First-principles data

- glassy 90.1HfO2·9.9Ta2O5: r²SCAN with HSE06's shift (remark: a learned potential made the glass) calculated Tauc bandgap Eg 5.009 eV, refractive index (633 nm) 2.105
- glassy 38.9Al2O3·43.1SiO2·18.1TiO2: r²SCAN with HSE06's shift (remark: a learned potential made the glass) calculated Tauc bandgap Eg 4.279 eV, refractive index (633 nm) 1.683
- amorphous Ta49Zr29Hf22 oxide: r²SCAN with HSE06's shift (remark: a learned potential made the glass) calculated Tauc bandgap Eg 4.789 eV, refractive index (633 nm) 2.145
- glassy Ge40Te21Se18S21: r²SCAN with HSE06's shift (remark: a learned potential made the glass; this method failed a lab check: Tauc gap, between like materials) calculated Tauc bandgap Eg 0.937 eV
- glassy Ge44Te18Se7S31: r²SCAN with HSE06's shift (remark: a learned potential made the glass; this method failed a lab check: Tauc gap, between like materials) calculated Tauc bandgap Eg 0.835 eV
- glassy 82.6SiO2·4.3Al2O3·4.3B2O3·8.7MgO: r²SCAN with HSE06's shift (remark: a learned potential made the glass) calculated Tauc bandgap Eg 7.099 eV, refractive index (633 nm) 1.476
- amorphous Si27Al7B7O27.2N31.9: r²SCAN with HSE06's shift (remark: a learned potential made the glass) calculated Tauc bandgap Eg 5.107 eV, refractive index (633 nm) 1.800
- glassy 46.5ZrO2·37.2HfO2·16.3Al2O3: r²SCAN with HSE06's shift (remark: a learned potential made the glass) calculated Tauc bandgap Eg 5.340 eV, refractive index (633 nm) 2.052
- glassy 49TiO2·37ZrO2·14HfO2: r²SCAN with HSE06's shift (remark: a learned potential made the glass) calculated Tauc bandgap Eg 4.195 eV, refractive index (633 nm) 2.314
- glassy (HfO2)0.54(ZrO2)0.46: r²SCAN with HSE06's shift (remark: a learned potential made the glass) calculated Tauc bandgap Eg 5.234 eV, refractive index (633 nm) 2.127
- glassy Si0.5Mg0.32B0.18O1.451N0.093: r²SCAN with HSE06's shift (remark: a learned potential made the glass) calculated Tauc bandgap Eg 6.164 eV, refractive index (633 nm) 1.569
- glassy 36.1Ta2O5·63.9TiO2: r²SCAN with HSE06's shift (remark: a learned potential made the glass) calculated Tauc bandgap Eg 4.266 eV, refractive index (633 nm) 2.223
- glassy 97.4SiO2·2.6B2O3: r²SCAN with HSE06's shift (remark: a learned potential made the glass) calculated Tauc bandgap Eg 8.222 eV, refractive index (633 nm) 1.462
- amorphous Al51Ti49 oxide: r²SCAN with HSE06's shift (remark: a learned potential made the glass) calculated Tauc bandgap Eg 4.143 eV, refractive index (633 nm) 2.072
- amorphous Ta76Al24 oxide: r²SCAN with HSE06's shift (remark: a learned potential made the glass) calculated Tauc bandgap Eg 4.746 eV, refractive index (633 nm) 2.007
- glassy Ge34As33Se33: r²SCAN with HSE06's shift (remark: a learned potential made the glass; this method failed a lab check: Tauc gap, between like materials) calculated Tauc bandgap Eg 0.830 eV